Computed values

[PET-OMat-S (machine-learned potential)] AgCrS2 (silver chromium disulfide) (space group R3m, No. 160) (remark: without LO-TO splitting): maximum zone-center phonon frequency (no LO-TO splitting) = 365 cm⁻¹
[MACE-MPA-0 (machine-learned potential)] CoNiSiS4 (space group Cm, No. 8): ΔHf = -0.4 eV/atom
[GGA-PBEsol] LuCr4Al8 (space group I4/mmm, No. 139), at 4 gigapascals: volume = 14 Å³/atom
[SevenNet-0 (machine-learned potential)] Al3PAsSb (space group Cm, No. 8): ΘD (elastic) = 324.2 K
[TPSS] Sc2In2GaN5 (space group R3m, No. 160), (0001) plane strained biaxially by +1.5%: harmonic average of the effective mass of holes over crystal directions = 0.690 m_0
[MACE-MPA-0 (machine-learned potential)] ordered Mg0.75Zn0.25O (space group Cmmm, No. 65): relative energy taking the C2/m atomic ordering with 42% unlike-species pairs as zero = -0.535 meV per atom
[PET-MAD-S 1.6 (machine-learned potential)] Sr2PH (space group P4/mmm, No. 123): stiffness matrix element C44 = 16.03 GPa, Poisson's ratio from the Hill-averaged bulk and shear moduli = 0.228, vL (polycrystal) = 4.793 km/s, speed of sound (shear waves, polycrystal) = 2.845 km/s, ΘD (elastic) = 320.8 K
[MACE-MPA-0 (machine-learned potential)] TaNbMo2Co8 (space group P3m1, No. 156): volume = 13 Å³/atom
[PET-OMat-S (machine-learned potential)] WMoN2 (space group Pnnm) (remark: without LO-TO splitting): maximum zone-center phonon frequency (no LO-TO splitting) = 608 cm⁻¹
[r²SCAN] hcp osmium, at 2.5 gigapascals: DOS near EF (about ±0.2 eV) = 0.565 states/eV per atom, ⟨vF⟩ = 8.275 10⁵ m/s, melting temperature = 3235 K; vs experiment: Os (hexagonal, P63/mmc) at ambient pressure: melting point 3000 °C
[rSCAN] PtHgIn (space group P3m1, No. 156): computed E_gap = 0.0 eV
[revPBE] ordered Hf0.25Zr0.75O2 (space group P4/mmm, No. 123), at 7.5 gigapascals: computed E_gap = 3.5 eV